DFT results

low-temperature tetragonal MgTi₂O₄ by r²SCAN → formation energy -3.10 eV/atom
tetragonal barium lead arsenide (BaPbAs) (P4/nmm) by r²SCAN → magnetic moment 0.00 μB/atom
tetragonal titanium aluminum silicide (Ti₂Al₅Si) (P-4m2) by PBE → volume 15.4 Å³/atom
monoclinic vanadium oxide (V₂O₅) (P2₁/m) by r2SCAN+rVV10 → density 3.35 g/cm³, energy above competing phases 34 meV/atom, cohesive energy 5.90 eV/atom [experimental value: V2O5 (Pmmn): cohesive energy = 5.68 eV per atom (atomization enthalpy at 298 K, from measured heats, thermochemical cycle); V2O5 (rhombic, Pmmn): density = 3.357 g/cm³ (291 K)]